Computed values

Crystal	Space group	System	Functional	Remark	Result	experimental value
InGaS₃	R32	Sn on the In site, 1 out of 6	r2SCAN	-	theoretical highest occupied to lowest unoccupied eigenvalue gap 0.000 eV	-
Ti₃SnO₈	C222	-	rigid-ion Morse (force field)	-	θ_D^el 586.9 K	-
MoSeTe	-	neutral Mo antisite on the Se site in a sheet, 36 atoms per supercell	PBEsol	-	distance between the outermost atomic planes 3.569 Å; average outward displacement of the defect's nearest neighbors 0.012 Å; maximum displacement of a host atom from its unrelaxed position 0.072 Å	-
ordered Hf₀.₅Ti₀.₅CoSb	R3m	Sc on the Ti site, x_Sc = 25%	PBEsol	-	lattice parameter along the a axis 4.197 Å; unit-cell edge length c 20.56 Å; mean distance between the dopant and its 4 nearest neighbours 2.619 Å; volumetric strain based on volume per atom 1.287 %	-
rhombohedral LAO	R-3c	-	PBEsol	-	E_f -3.45 eV/atom	formation enthalpy = -3588 kJ/mol for La2Al2O6 (298 K)
(10-10)-oriented cinnabar-type mercuric selenide surface	-	13.5 Å thin film	PBE	-	IP 5.57 eV	HgSe (F-43m): ionisation energy = 5.8 eV (photoelectric threshold)
Sc3AlN4	P21/m	(010) surface, 7.7 Å film	SCAN	-	electron affinity 2.75 eV	-
4H-SiC	P63mc	neutral C interstitial, 72-atom cell	PBEsol	-	net magnetic moment of the simulation cell (spin only) 1.919 Bohr magnetons; largest on-site spin moment 0.475 Bohr magnetons	-
Pb₃HgSeTe₃	Amm2	-	MACE-MPA-0 (machine-learned potential)	-	lowest optical phonon frequency at Γ (imaginary shown as negative) 23.13 cm-1	-
PdZn	R-3m	-	PW91	-	average DOS within approximately ±0.4 eV of the Fermi level 0.384 states/eV per atom	-
ZnSe (zinc(II) selenide)	-	thin (110)-oriented layer, ~12 Å thick	PBE	-	electron affinity 4.04 eV	-
stishovite (silicon dioxide)	-	(1 0 0)-oriented surface, 12.7 Å thin film	PBEsol	-	IP 8.54 eV	SiO2 (amorphous): ionisation energy = 9.4 eV
SnPbGe₆S₃Se₅	-	2D sheet	HSE06	doubtful: it includes the strain energy of another functional's geometry	mixing enthalpy ΔH_mix with respect to Sn₂Ge₆S₃Se₅ and Pb₂Ge₆S₃Se₅ in the same 2D structure -0.818 meV/atom	-
TiHfCN	P4/mmm	vanadium on the Ti site, 1 out of 8	PBE	-	average DOS within approximately ±0.4 eV of the Fermi level 0.319 states/eV per atom	-
(1 1 0)-oriented chalcopyrite zinc tin arsenide surface	-	4.1 Å thin film	HSE06	-	electron affinity 4.00 eV	-
ordered Ge₀.₅Si₂.₅N₄	Pm	neutral vacancy on the N sublattice (site 5 of 8), 28 atoms per supercell	LDA	doubtful	net magnetic moment of the simulation cell (spin only) 0.404 Bohr magnetons; largest on-site spin moment 0.057 Bohr magnetons	-